Simulation summary

We ran PET-OMAD-S (machine-learned potential) on KSr<sub>4</sub> in R-3m and found that its lowest optical phonon at the zone centre (negative if imaginary) is 55.51 cm⁻¹.

When Cd<sub>2</sub>SnSiAs<sub>4</sub> in I-4 is calculated with DFT-r2SCAN (remark: without LO-TO splitting), the top optical phonon is 371 cm⁻¹.

We ran PET-OMat-S (machine-learned potential) on Heusler MnIr<sub>2</sub>Al (remark: without LO-TO splitting) and found that its top optical phonon is 311 cm⁻¹.

When BaCaBO<sub>3</sub>F in P-6 is calculated with DFT-PBEsol, the bulk modulus is 78 GPa.

We ran DFT-HSE06 on GaAlAsSb in Pmm2 (at 1.5 GPa) and found that its calculated smallest direct gap is 1.067 eV.

We ran r2SCAN+D4 on 9R-BaSiO<sub>3</sub> ([1-100] axis strained uniaxially by -1.5%) and found that its energy relative to the unstrained cell is 2.063 meV/atom and its uniaxial stress, positive in tension is -3.789 GPa.

We ran DFT-r2SCAN on Pb<sub>3</sub>O<sub>4</sub> in Pbam (+0.75% (100) biaxial strain) and found that its energy relative to the unstrained cell is 0.905 meV/atom and its mean in-plane stress, positive in tension is 1.117 GPa.

When Nb<sub>6</sub>MoSn in Pm-3 is calculated with DFT-HSE06, the energy of formation is -0.15 eV per atom.